Calculated properties

Q: What does the RPA on formation and cohesion (on r2SCAN's orbitals) give for SiB₅C (C2/m, #12)?
A: The formation energy by the RPA is -0.02 eV per atom and the cohesive energy by the RPA is 5.67 eV per atom.